Calculated properties

- tetragonal LaAu2AlGe in P4/nmm: r2SCAN meta-GGA abs. cross section per particle volume (small sphere in water, 400–700 nm) 17 μm²/μm³, abs. cross section per particle volume (small sphere in water, 700–1350 nm) 7.5 μm²/μm³